formula; space group; method; density [g/cm³]; energy relative to competing phases [meV per atom]; cohesive energy Ec [eV atom⁻¹]; D(EF) [per eV per atom]
Fe2Mn2V2GeSi4; Ibam; DFT (r2SCAN); 6.25; 69; 4.66; 0.64